Simulation summary

Q: What does r2SCAN meta-GGA give for L12 AuCu3 (Pm-3m) (+3% uniaxial strain along [001], other dimensions held) (remark: without LO-TO splitting)?
A: The highest-frequency Γ mode without LO–TO splitting is 209 1/cm.

Q: What does GFN1-xTB (tight binding) give for rhombohedral AlGa3SbP3 (R3m) (remark: without LO-TO splitting)?
A: The highest-frequency Γ mode without LO–TO splitting is 365 1/cm.